According to DFT-HSE06, H in an interstitial position in A-type La<sub>2</sub>O<sub>3</sub> (remark: this charge state isn't settled) has a shortest H–O separation, defect charge +1 of 0.97 Å and a shortest H–O separation, defect charge -1 of 2.56 Å.
At the DFT-r2SCAN level, interstitial H in rutile TiO2 [P42/mnm] shows a shortest H–O separation, defect charge +1 of 0.98 Å and a shortest H–O separation, defect charge 0 of 0.98 Å.